DFT results

We ran rev-vdW-DF2//r²SCAN+rVV10 on the ligand transfer O* + MoF6 → O-MoF5* + F*, which hands F to a top Al atom (originally bonded to 3 O) on clean α-Al$_2$O$_3$(0001) surface (lateral cell area of 1.37 nm²) (remark: not checked against measurements) and found that its adsorption energy before reaction (negative if bound) is -2.04 eV.
We ran transition-state theory on rev-vdW-DF2//r²SCAN+rVV10 on the reaction [C6H6N]* + MoCl5 → Cl* + [C6H6N]MoCl4 at a full inhibitor layer of aniline (bound by aniline + OH* → C6H6N* + H2O; 4.2 per nm²) on a-HfO$_2$ (6.7 OH/nm²) (1.19 nm² slab cell, gas phase at 10 Pa) (remark: not checked against measurements; from a constrained structure, not a true saddle; one patch of a glass that a learned potential made; the adsorbed precursor is ionized, so this holds only at about one per cell; the separated products may be too high; with estimated vibrations) and found that its log10 of the net rate per site in s⁻¹, ignoring competing reactions (250 °C) is -7.7, its log10 of the net rate per site in s⁻¹, ignoring competing reactions (400 °C) is -6.3 and its log10 of the net rate per site in s⁻¹, ignoring competing reactions (550 °C) is -5.5.
When Al$_{0.75}$Sc$_{0.25}$N in the flat-layer P6_3/mmc-type hexagonal structure (planarity imposed), 50% of cation sites occupied by Ga (no applied stress, one SQS realization with cell contents Ga$_{24}$Sc$_{12}$Al$_{12}$N$_{48}$) is calculated with r²SCAN (remark: not checked against measurements), the energy relative to the wurtzite phase is 246.5 meV per formula unit.
When an F atom (bonded to W) of intact adsorbed WF6 on clean (110) surface of RuAl (at a coverage of 1.00/nm²) is calculated with r²SCAN+rVV10 (remark: partly dissociated, with a bond stretched by over 18%; at best metastable, as a reacted form is lower), the bond length F-W is 1.89 Å and the height above the adsorbate-free surface's top heavy atom is 3.7 Å.
When the gas-phase dissociation TiH2F2⁺ (rearranged) → TiH2F + F⁺ is calculated with ωB97M-V//ωB97X-D3(BJ) (remark: not checked against measurements; an electronic state is unsure), the dissociation energy at 0 K is 15.35 eV.
When an O atom (bonded to 1 Ga and 3 Zn; 3.26 Å from the defect) at an O vacancy holding one H (charge -1; as H on metal; the missing O was bonded to 2 In and 1 Zn; nearest metals Zn at 1.4 Å, Ga at 1.5 Å, In at 2.4 Å, Zn at 2.9 Å and Zn at 3.5 Å) in amorphous InGaZnO$_4$ generated with a cooling rate of 3 K/ps is calculated with r²SCAN (remark: not checked against measurements; a learned potential made the glass; metals trap two of the electrons, and in HSE06 such forms are almost never as stable as charge +1; without the cell's charged background, about 0.2 eV higher per unit of positive charge; with the core hole its sign may differ), the initial-state O 1s binding-energy shift (relative to its element's mean in the defect-free film) is 0.03 eV and the initial-state O 1s binding-energy shift (relative to the same atom without the defect) is -0.17 eV.
When V$_\text{N}$-mediated O$_\text{N}$ diffusion in B1 ZrN (path: the lowest for long-range travel) is calculated with RPBE (remark: a rival form or path lies close; not checked against measurements), the lowest principal value of the saddle's elastic dipole less the ground state's orientation average (positive if it expands the crystal) is 4.4 eV, the middle principal value of the saddle's elastic dipole less the ground state's orientation average (positive if it expands the crystal) is 10.2 eV and the highest principal value of the saddle's elastic dipole less the ground state's orientation average (positive if it expands the crystal) is 19.9 eV.
We ran detailed balance with unit sticking on RPBE//rev-vdW-DF2 on the HCN adsorbate on the Co/Si-terminated CoSi(100) facet (remark: the same calculation in rev-vdW-DF2 missed its lab check on binding energies) and found that its log10 of the desorption rate constant in s⁻¹ (200 °C) is 10.0, its log10 of the desorption rate constant in s⁻¹ (300 °C) is 11.1 and its log10 of the desorption rate constant in s⁻¹ (400 °C) is 11.9.
When the gas-phase reaction AlCl2(NH2) → AlCl2 + NH2 is calculated with ωB97M-V//PBE0-D3(BJ) (remark: not checked against measurements), the bond dissociation enthalpy at 298 K is 454.7 kJ/mol, the Gibbs energy of reaction at 298 K and 1 bar is 406 kJ/mol, the Gibbs energy of reaction at 500 K and 1 bar is 374 kJ/mol and the Gibbs energy of reaction at 700 K and 1 bar is 342 kJ/mol.
When the aqueous cleavage of the Y-O bond of Y(OH)2(H2O)-OSi(OH)3 (a cluster model of a silicate of Y) by F⁻ (3 further explicit waters, etchant at 1 mol/L, a path on which the metal first binds the new group) is calculated with r²SCAN-D4/SMD//B3LYP-D4 (remark: this method missed its lab check; in ωB97M-V/SMD it lies below a neighboring minimum, so is no barrier from that side; the vibrations don't confirm a saddle; includes the metal's uptake of water; the metal may hold too few waters; forms with a further bridge, which can be much lower, were left out), the Gibbs energy of the third transition state relative to the separated reactants (Y-O breaks, 25 °C) is -29.1 kJ/mol.
We ran r²SCAN+rVV10 on Al(111) with adsorbed Cl$_2$ and no other surface species or termination layer (coverage 0.91 per nm², reacted: split into 2 × Cl (on Al), 1 Cl-Cl bond opened) (remark: some Bader basins are ill defined) and found that its net Bader charge on the adsorbate's original atoms is -1.68 e.
When a 180° domain wall of (010) orientation in Zr$_{0.75}$Hf$_{0.25}$O$_2$ in its polar orthorhombic Pca2_1 structure (with the tetragonal pattern kept and the polar layers shifted by half a cell, cations ordered with one Hf in each 12-atom cell) is calculated with r²SCAN+rVV10, the mean bond length of Zr (inside a domain) is 2.160 Å, the mean bond length of Hf (inside a domain) is 2.144 Å, the mean bond length of Zr (at the wall) is 2.185 Å, the mean bond length of Hf (at the wall) is 2.227 Å, the mean bond length of Hf (at the moving wall's transition state) is 2.177 Å and the mean bond length of Zr (at the moving wall's transition state) is 2.240 Å.
When the dissociation of gaseous RuH$_2$(CO)$_4$⁻ into RuH$_2$(CO)$_3$⁻ and CO is calculated with ωB97M-V//ωB97X-D3(BJ) (remark: not checked against measurements), the dissociation energy at 0 K is 0.16 eV.
We ran r²SCAN+rVV10 on Si-doped, O-deficient polar orthorhombic Pca2_1 ZrO$_2$ with Si on 3.12% of cation sites and uncompensated vacancies on 3.12% of O sites (no applied stress, random alloy modelled by one Zr$_{31}$SiO$_{62}$ SQS, single-domain, axis convention: 1 the longest axis, 3 parallel to P on the fluorite-referenced branch) and found that its clamped-ion piezoelectric constant e33 is 0.61 C/m², its internal-strain part of the piezoelectric constant e33 is -2.62 C/m² and its clamped-ion elastic constant C33 is 414 GPa.
When MoO2Cl2 adsorbed on a full inhibitor layer of acetylacetone (enol) (bound by Hacac → C5H7O2* + ½ H2; 3.4 per nm²) on bare TiN(100) slab (1.78 nm² slab cell, gas phase at 10 Pa) is calculated with transition-state theory on optB88-vdW//r²SCAN+rVV10 (remark: not checked against measurements; the adsorbed precursor is ionized, so this holds only at about one per cell; with estimated vibrations), the log10 of the equilibrium fractional coverage by the intact molecule, ignoring reactions (400 °C) is -5.4.
We ran scalar-relativistic CCSD(T) on an isolated neutral Li–Re atom pair (lowest electronic state found, relative to the separated-atom limit) (remark: not checked against measurements; lacks spin-orbit coupling, which matters here) and found that its interaction energy (1.3 Å apart) is 8.406 eV, its interaction energy (1.4 Å apart) is 6.105 eV, its interaction energy (1.5 Å apart) is 4.660 eV, its interaction energy (1.6 Å apart) is 3.256 eV, its interaction energy (1.8 Å apart) is 1.395 eV and its interaction energy (2 Å apart) is 0.413 eV.
When YCu$_2$Si$_2$ (I4/mmm) (r²SCAN geometry) is calculated with LAK + Boltzmann transport with a constant mean free path (remark: the same calculation in r2SCAN missed its lab check), the apparent carrier density from the size of the mean Hall coefficient at 295 K is 1.82 ×10²² cm⁻³ and the Hall mobility at 295 K per nm of mean free path is 2.08 cm²/(V s).
When the aqueous half-reaction [Ni(OH)(H2O)5]²⁺ + e⁻ ⇌ [Ni(OH)(H2O)5]⁺ is calculated with ωB97M-V/C-PCM//B3LYP-D4 with no outer waters and a literature proton hydration energy (remark: the same calculation in ωB97M-V/SMD missed its lab check; a ligand is largely a radical, so the oxidation state is only formal), the standard reduction potential vs SHE is 2.49 V.
When polar orthorhombic (Pca21) ZrO$_2$ with Ga on 6.25% of the cation sites and compensating vacancies on 1.56% of the O sites (ε$_{biax}$ = -1%, (001) film, one Zr$_{30}$Ga$_2$O$_{63}$ SQS, monodomain, axes: 1 long, 3 along P (P = 0 in fluorite)) is calculated with r²SCAN+rVV10 (remark: not checked against measurements), the elastic constant C44 is 72 GPa, the elastic constant C55 is 68 GPa and the elastic constant C66 is 109 GPa.
When 5L-MoS$_2$ in the AbA/BaB/AcA/CbC/BcB stacking configuration (anion positions in capital letters, lowest atomic plane first) is calculated with LDA (remark: not checked against measurements), the valence band maximum relative to the vacuum above is -5.482 eV and the conduction band minimum relative to the vacuum above is -4.726 eV.
We ran r²SCAN on r²SCAN+rVV10 geometries on substitutional N on the O site at the 180° (11$\bar{2}$0) domain wall of LiNbO$_3$ (R3c) (Y-wall, charge state -1, defect site (0.875, 0.25, 0.625) in rhombohedral coordinates of the non-polar reference structure, 82 Å² wall area per defect) (remark: not checked against measurements; uncorrected for its images' field, which can attract the wall) and found that its binding energy to the wall (positive if they attract) is 0.083 eV and its size of its energy difference between the two domains is 0.000 eV.
We ran scalar-relativistic ωB97M-V on an isolated pair of neutral Na and Zn atoms (lowest electronic state found, relative to the separate atoms) (remark: not checked against measurements) and found that its interaction energy (2.8 Å apart) is 0.041 eV.
We ran PBEsol ΔSCF on r²SCAN+rVV10 geometries on a Cl atom (in Cl2Hf; bonded to Hf, and to Ti of the surface) of the adsorbed product of the step HfCl3* → HfCl2* + Cl* (earlier: HfCl4 dissociates at its bond to Cl) on clean (101)-oriented anatase-type TiO$_2$ surface (at a coverage of 0.86/nm²) (remark: not checked against measurements; the product may have lower forms) and found that its core-level Cl 2p3/2 binding-energy shift (relative to Cl bonded to Hf in gaseous HfCl4) is -1.87 eV.
When an In atom (neighbours O at 2.15, 2.15, 2.15, 2.16 and 2.17 Å; nearest metal Zn at 2.94 Å; 4.52 Å from the defect) at an O vacancy holding one H (charge 0; as H on metal; the missing O was bonded to 2 In and 1 Zn; nearest metals Zn at 1.8 Å, In at 2.1 Å, In at 2.4 Å, Zn at 2.9 Å and Ga at 3.6 Å) in amorphous phase of In-Ga-Zn-O with 2:1:2 cation stoichiometry is calculated with r²SCAN (remark: a learned potential made the glass; this form is never the stable one in HSE06), the net s spin on the atom (in its PAW sphere) is 0.001 electrons, the net p spin on the atom (in its PAW sphere) is 0.000 electrons and the net d spin on the atom (in its PAW sphere) is 0.001 electrons.